First-principles data

Q: What does r2SCAN give for ZnScGaO4 (R3m)?
A: The low-frequency dielectric constant is 14.5.

Task: estimate the r2SCAN result for MgCdSeS (Pna21).
Answer: calculated density 4.00 g/cc, decomposition energy (negative if stable) 48 meV/atom and E_coh 3.24 eV/atom